According to HSE06 ΔSCF on r2SCAN+rVV10 geometries, a C atom (bonded to H and 2 C, and to Ga of the surface) of intact adsorbed hexafluoroacetylacetone (enol) on clean GaN(10-10) slab (coverage 1.01 × 10¹⁴ cm⁻²) (remark: not checked against measurements; at best metastable, as a reacted form is lower) has a shift in carbon 1s binding energy from that of carbon bonded to hydrogen and 2 carbon atoms in hexafluoroacetylacetone vapour of -2.16 eV.
At the r²SCAN level, α-Ga₂O₃ (R-3c) doped with Ta on 6.25% of the Ga sites (2.6×10²¹ cm⁻³) (neutral dopants arranged periodically, fixed undoped r2SCAN cell, without spin-orbit interaction) (remark: not checked against measurements; dopant states pin the Fermi level, so the carrier count is an estimate) shows a Ta character of the CBM of 1.2 % and a spin splitting at the bottom of the conduction band (E_minority − E_majority) of 0.048 eV.
At the rev-vdW-DF2 level, an adlayer of CH3CH(CH2)CH3 on Al-terminated NiAl(100) (1.0 nm² cell) shows a Φ at 1.0 adsorbates per nm² of 3.95 eV, an average Bader charge per adsorbate at a coverage of 1.0 nm⁻² of -0.81 e, a Φ at 2.0 adsorbates per nm² of 3.89 eV, an average Bader charge per adsorbate at a coverage of 2.0 nm⁻² of -0.79 e, a Φ at 3.0 adsorbates per nm² of 3.82 eV and an average Bader charge per adsorbate at a coverage of 3.0 nm⁻² of -0.78 e.
According to PBEsol on rescaled r2SCAN geometries, a free-standing 1.8 nm thick (10-10) film of Ni2Al3 (P-3m1) (16 atomic layers, both faces Al-terminated, 300 K, current along [0001]) (remark: not checked against measurements) has a ballistic conductance per unit width for a Fermi level shift of -0.2 eV of 9.42 G₀/nm, a ballistic conductance per unit width for a Fermi level shift of -0.1 eV of 8.34 G₀/nm, a ballistic conductance per unit width for a Fermi level shift of +0.1 eV of 8.31 G₀/nm and a ballistic conductance per unit width for a Fermi level shift of +0.2 eV of 8.90 G₀/nm.